Simulation summary

| formula | space group | functional | remark | result |
|---|---|---|---|---|
| P4/nmm BiOI(001) on Cmcm BaZnOS(010) | - | r²SCAN+rVV10 with HSE06 band edges | - | valence band offset of BiOI with respect to BaZnOS -1.07 eV; conduction band offset of BiOI with respect to BaZnOS -2.43 eV |
| YPd3 (100) on top of BaZrO3 (100) | - | r²SCAN+rVV10 | this method failed a lab check: work of separation | work per unit area to separate the interface into two free surfaces 1.98 J m⁻² |
| ordered CaSn0.75Ge0.25 | Pmm2, No. 25 | DFT (PBEsol) | - | calculated bandgap 0.00 eV |
| Ta3B2 (100) on top of Zn2SnO4 (001) [spinel (100)] | - | r²SCAN+rVV10 | this method failed a lab check: work of separation | work per unit area to separate the interface into two free surfaces 4.15 J m⁻² |
| P63/mmc GaS(0001) on P63/mmc MoTe2(0001) | - | r²SCAN+rVV10 | - | work per unit area to separate the interface into two free surfaces 0.293 J m⁻²; shortest film–substrate distance 3.92 Å; interface dipole potential -0.0713 eV |
| TiO2 (110) [P42/mnm] on top of MgH2 (110) | - | r²SCAN+rVV10 | - | work per unit area to separate the interface into two free surfaces 1.64 J m⁻²; shortest film–substrate distance 1.96 Å; interface dipole potential 0.104 eV |
| cubic ZnS (110)/SrCO3 (001) junction, fit 2 | - | r²SCAN+rVV10 with HSE06 band edges | - | valence band offset of ZnS with respect to SrCO3 1.50 eV; conduction band offset of ZnS with respect to SrCO3 -1.50 eV |
| Al (100)/ScF3 (100) interface | - | r²SCAN+rVV10 with HSE06 band edges | this method failed a lab check: a barrier's change between two metals on one substrate | Schottky barrier to the conduction band 1.46 eV; Schottky barrier to the valence band 7.34 eV |
| TbHg (100) on top of KF (100) | - | r²SCAN+rVV10 | this method failed a lab check: work of separation | work per unit area to separate the interface into two free surfaces 0.790 J m⁻² |
| cubic TaN (100)/HfSiO4 (110) interface | - | r²SCAN+rVV10 with HSE06 band edges | this method failed a lab check: a barrier's change between two metals on one substrate | Schottky barrier to the conduction band 1.50 eV; Schottky barrier to the valence band 5.79 eV |
| P63/m Si3N4(10-10) on P42/mnm TiO2(100), fit 2 | - | r²SCAN+rVV10 | - | work per unit area to separate the interface into two free surfaces 1.45 J m⁻²; shortest film–substrate distance 1.68 Å; interface dipole potential 1.49 eV |
| Ga0.375In0.625Sb–Al0.25In0.75As heterointerface, coherently strained to (001)-oriented AlSb | - | HSE06 + SOC | - | conduction band offset of Al0.25In0.75As with respect to Ga0.375In0.625Sb -0.416 eV; valence band offset of Ga0.375In0.625Sb with respect to Al0.25In0.75As 0.730 eV; calculated E_g(Ga0.375In0.625Sb) 0.210 eV; calculated E_g(Al0.25In0.75As) 0.524 eV |
| ZrS2 (0001)/cubic C (100) junction, fit 4 | - | r²SCAN+rVV10 with HSE06 band edges | - | conduction band offset of ZrS2 with respect to C -3.90 eV |
| monoclinic HfZrO4 (001) [ferroelectric hafnia (100)] on top of Ge2Sb2Te5 (0001) | - | r²SCAN+rVV10 | - | work per unit area to separate the interface into two free surfaces 0.332 J m⁻²; shortest film–substrate distance 3.20 Å; interface dipole potential 0.194 eV |
| Fm-3m ZrO2(110) on I-42d CuGaS2(110) | - | r²SCAN+rVV10 | - | work per unit area to separate the interface into two free surfaces 1.52 J m⁻²; shortest film–substrate distance 1.87 Å; interface dipole potential -2.10 eV |
| Pt (111) on top of LaSeF (0001) | - | r²SCAN+rVV10 | this method failed a lab check: work of separation | work per unit area to separate the interface into two free surfaces 1.76 J m⁻² |